Simulation summary

cubic RbNbF3 in Pm-3m, no. 221 by PBE+rVV10L (remark: doubtful: a missing or small moment may come from starting with too little spin, or none) -> density of states N(E) averaged over approximately EF ± 0.4 eV 0.992 states/eV per atom
hexagonal Zr2AgC in P6_3/mmc, no. 194 by DFT (PBEsol) -> density of states N(E) averaged over approximately EF ± 0.2 eV 0.814 states/eV per atom
rhombohedral Mo2CSi in R-3m, no. 166 by r2SCAN meta-GGA -> lattice parameter a 3.023 Å, lattice parameter c 19.52 Å, mass per unit volume 7.482 g/cm³, average nearest-neighbor distance ⟨dNN⟩ 2.257 Å
tetragonal MoNi in P4/mmm, no. 123, biaxial ε∥ = -0.8%, (001) plane by MACE-MPA-0 (machine-learned potential) -> lowest optical phonon frequency at Γ (imaginary shown as negative) 100.6 1/cm
orthorhombic Pb5Hf4ZrO15 in Cmm2, no. 35, biaxial ε∥ = +1%, (001) plane by DFT (PBE) -> theoretical direct band gap 2.395 eV
rhombohedral AgSn in R-3m, no. 166 by DFT (PBEsol) -> enthalpy of formation 0.02 eV atom⁻¹
Mn3SnN in R-3m, at 4 GPa by DFT (PBE) -> magnetic moment 0.00 μB per atom; vs experiment: Mn3SnN (perovskite, Pm-3m) at ambient pressure: saturation moment per atom = 0.396 μB (ferromagnetic, per Mn atom)
orthorhombic CrWN2 in Pmm2, no. 25, +1.5% [010]/[001] shear strain by DFT (PBE) (remark: doubtful) -> density of states N(E) averaged over approximately EF ± 0.2 eV 0.648 states/eV per atom, average band velocity magnitude at EF 3.240 10⁵ m/s, elastic strain energy 1.491 meV per atom, shear component of the stress tensor 3.409 GPa
trigonal Ag2MnN2 in P-3m1, no. 164 by DFT (PBEsol) -> V/N 11.5 Å³/atom
Ta5FeBi3 in P63/mcm by DFT (PBE) -> lattice parameter a 8.635 Å, lattice parameter c 5.555 Å
Cd2STe in Cm by PET-OMAD-S+D3(BJ) (machine-learned potential) -> V/N 28.1 Å³/atom
Fe3Si in Fm-3m by DFT (PBEsol) -> average band velocity magnitude at EF 2.210 10⁵ m/s, highest spin magnetic moment among all atomic sites 2.451 Bohr magnetons, directionally averaged bare plasma frequency 3.877 eV, ρ × λ (directional average) 9.652 10⁻¹⁶ Ω m²; vs experiment: ordered moment = 2.2 μB (DO3, for Fe, Fe [B] site, 8 Fe neighbours)